Computed values

Crystal  Space group  Case  Functional  Remark  Result
(001)-oriented CaRhP surface  P213  9.2 Å thick film  r2SCAN  -  electronic density of states near the Fermi level (within about 0.2 eV) 0.540 states/eV per atom
Sc4InSnC2  P-6m2  -  AM05  -  electronic density of states near the Fermi level (within about 0.2 eV) 0.470 states/eV per atom
La2Ru2Ga2C  -  (100) film, about 13 Å thick (on the ordered crystal's own axes)  WC  -  electronic density of states near the Fermi level (within about 0.2 eV) 0.637 states/eV per atom
(110)-oriented Pt4Ni surface  I4/m  4.3 Å thick film  r2SCAN  -  electronic density of states near the Fermi level (within about 0.2 eV) 1.247 states/eV per atom; spin polarisation in the vicinity of the Fermi level -53.03 %; maximum spin magnetic moment on a single atom 1.148 Bohr magnetons
(101)-oriented Zr4ZnGa surface  P4/mcc  6.1 Å thick film  r2SCAN  -  electronic density of states near the Fermi level (within about 0.2 eV) 1.104 states/eV per atom
LaRh2NiGa4  R-3m  -  HSE06  -  electronic density of states near the Fermi level (within about 0.2 eV) 0.345 states/eV per atom
Zr3Ti2Ag  P4/mmm  (110) surface, 4.3 Å film  r2SCAN  -  electronic density of states near the Fermi level (within about 0.2 eV) 1.069 states/eV per atom
Sc3CoAg2  Cmmm  (010) surface, 20.5 Å film  HSE12s  -  electronic density of states near the Fermi level (within about 0.2 eV) 0.657 states/eV per atom
CoPd4Ni3  P3m1  (11-20) surface, 3.9 Å film  r2SCAN  -  electronic density of states near the Fermi level (within about 0.2 eV) 1.013 states/eV per atom; spin polarisation in the vicinity of the Fermi level -63.27 %; maximum spin magnetic moment on a single atom 2.232 Bohr magnetons
(010)-oriented La2YRhPd2Sn3 surface  Amm2  19.6 Å thick film  r2SCAN  -  electronic density of states near the Fermi level (within about 0.2 eV) 0.452 states/eV per atom
La2PtPd  -  (11-20) film, about 8 Å thick ({110} on the underlying cubic axes)  SOGGA  -  electronic density of states near the Fermi level (within about 0.2 eV) 0.685 states/eV per atom
CaPd2Sn  -  thin (001)-oriented layer, ~11 Å thick, indexed on the ordered crystal's axes, outermost Ca replaced by Mg  LDA  -  electronic density of states near the Fermi level (within about 0.2 eV) 0.434 states/eV per atom
(001)-oriented Pt7Ag5 surface  C2/m  6.9 Å thick film  v2-sregTM  -  electronic density of states near the Fermi level (within about 0.2 eV) 0.762 states/eV per atom
(001)-oriented TaCo2B4 surface  Immm  18.5 Å thick film  PBEsol  -  electronic density of states near the Fermi level (within about 0.2 eV) 0.407 states/eV per atom
Zr2RhAu6  C2/m  -  SCAN+rVV10  -  electronic density of states near the Fermi level (within about 0.2 eV) 0.378 states/eV per atom
MnSnSe4  C2/m  -  PBEsol+SOC  -  electronic density of states near the Fermi level (within about 0.2 eV) 0.264 states/eV per atom; maximum spin magnetic moment on a single atom 3.020 Bohr magnetons; maximum absolute m_orb over all atomic sites 0.036 Bohr magnetons
(100)-oriented orthorhombic WP2 surface  -  9.5 Å thick film  r2SCAN  -  electronic density of states near the Fermi level (within about 0.2 eV) 0.566 states/eV per atom
(111)-oriented L12 MnPd3 surface  -  6.7 Å thick film  r2SCAN  doubtful  electronic density of states near the Fermi level (within about 0.2 eV) 0.869 states/eV per atom; spin polarisation in the vicinity of the Fermi level -26.09 %
ordered HfSe1.25Te0.75  Pm  2D slab, 2 ML  TM  -  electronic density of states near the Fermi level (within about 0.2 eV) 0.089 states/eV per atom
Ba3Mg2  P4/mmm  (101) surface, 8.4 Å film  HSE06  -  electronic density of states near the Fermi level (within about 0.2 eV) 1.077 states/eV per atom
(100)-oriented CaCuSn surface  P4/nmm  6.7 Å thick film  r2SCAN  doubtful  electronic density of states near the Fermi level (within about 0.2 eV) 0.595 states/eV per atom
(10-10)-oriented In2AlAs3 surface  P-3m1  6.8 Å thick film  r2SCAN  -  electronic density of states near the Fermi level (within about 0.2 eV) 0.188 states/eV per atom
Zr6AlAs2  P-62m  -  HSE06  -  electronic density of states near the Fermi level (within about 0.2 eV) 0.225 states/eV per atom
(110)-oriented SrMg3Cu surface  P21/m  8.1 Å thick film  r2SCAN+rVV10  -  electronic density of states near the Fermi level (within about 0.2 eV) 0.585 states/eV per atom
(100)-oriented LaPdSb2 surface  P4/nmm  6.7 Å thick film  PBEsol  -  electronic density of states near the Fermi level (within about 0.2 eV) 0.782 states/eV per atom
(10-11)-oriented Cu6Zn surface  R-3  8.5 Å thick film  r2SCAN+D3(BJ)  -  electronic density of states near the Fermi level (within about 0.2 eV) 0.328 states/eV per atom
Ag2CuIn4  C2/m  -  r2SCAN+SOC  -  electronic density of states near the Fermi level (within about 0.2 eV) 0.361 states/eV per atom
Zr2InAl  I-4m2  -  TM  -  electronic density of states near the Fermi level (within about 0.2 eV) 0.551 states/eV per atom; average vF 3.086 10⁵ m/s
WFeIr2  I4/mmm  (100) surface, 5.7 Å film  PBEsol  -  electronic density of states near the Fermi level (within about 0.2 eV) 1.162 states/eV per atom; spin polarisation in the vicinity of the Fermi level -5.79 %; maximum spin magnetic moment on a single atom 2.776 Bohr magnetons
FeCo4Ge  -  thin (100)-oriented layer, ~15 Å thick, indexed on the ordered crystal's axes, outermost Co replaced by Ir  HSE06  -  electronic density of states near the Fermi level (within about 0.2 eV) 0.344 states/eV per atom; spin polarisation in the vicinity of the Fermi level -25.47 %; maximum spin magnetic moment on a single atom 3.341 Bohr magnetons
β-MoB  Cmcm  (100) surface, 9.4 Å film  AM05  -  electronic density of states near the Fermi level (within about 0.2 eV) 0.560 states/eV per atom
(11-20)-oriented Sc4Ag2ZnGa surface  R-3m  4.7 Å thick film  HSE06  -  electronic density of states near the Fermi level (within about 0.2 eV) 0.644 states/eV per atom